Computed values

According to rev-vdW-DF2, Ca₂PbCl₆ (P3̄1m, No. 162) has a bulk elastic modulus of 18 GPa.
At the EAM (force field) level, NiAg2Cu5 (Pmmm) (remark: doubtful: it relaxed to a cell whose proportions differ from the given one's by over 8%) shows a Hill-averaged shear modulus GH of 23.96 GPa, an isotropic Young's modulus in the Voigt–Reuss–Hill (VRH) scheme of 67.26 GPa, a Poisson's ratio (Voigt–Reuss–Hill average) of 0.404, a vL (polycrystal) of 4.037 km s⁻¹, a transverse elastic wave velocity in the polycrystal of 1.622 km s⁻¹ and a Debye temperature (elastic) of 229.7 K.
According to DFT-LDA, UNiSb (P6₃/mmc, No. 194) has a spin polarisation near the Fermi level of 9.58 % and a maximum spin magnetic moment on a single atom of 1.325 Bohr magnetons.
At the DFT (r2SCAN) level, Nb6InGa (Pm-3) (remark: doubtful: the cell's symmetry or starting geometry may have kept it from a lower structure) shows an electronic DOS in a window of about ±0.2 eV centered on the Fermi energy of 1.389 states/eV per atom.
According to DFT (PBEsol), Mg2GeO4 (Cmc21) has a calculated lowest direct bandgap of 3.418 eV. In the lab, Mg2GeO4 (spinel, Fd-3m) shows an optical gap of 5.1 eV (film, spectroscopic ellipsometry).
At the hybrid DFT (HSE06) level, Ba₂PtNiS₆ (Fm3̄m, No. 225) shows an electronic DOS in a window of about ±0.2 eV centered on the Fermi energy of 0.665 states/eV per atom.
At the MS-B86bl level, HfSn2Te6 (C2/m) (-1.5% uniaxial strain along [001]) (remark: doubtful) shows an electronic DOS in a window of about ±0.2 eV centered on the Fermi energy of 0.486 states/eV per atom.
At the OFR2 level, Sr4As2ClBr (Imma) shows an orientationally averaged effective hole mass (harmonic average) of 0.395 m_e.
At the DFT (r2SCAN) level, SrMgPt4Sn2 (R-3m) (+1.5% uniaxial strain along [0001]) shows a lattice parameter along the a axis of 4.496 Å, a c-axis lattice parameter of 27.98 Å, a calculated density of 11.49 g/cm^3, a mean NN distance of 2.724 Å, a shortest center-to-vertex distance in the Sr coordination polyhedron of 3.329 Å and a longest center-to-vertex distance in the Sr coordination polyhedron of 3.867 Å.
According to r²SCAN+D3(BJ), Ta₂WS₄Se₂ (P3m1, No. 156) has a formation energy from the elements of -1.05 eV/atom.
At the DFT (r2SCAN) level, Mg2V2O7 (P-1) (remark: doubtful) shows an orientationally averaged effective hole mass (harmonic average) of 2.560 m_e.
At the DFT (r2SCAN) level, La₂Mn₁₇ (R3̄m, No. 166) (remark: doubtful: it includes the strain energy of another functional's geometry) shows a formation energy from the elements of 0.32 eV/atom.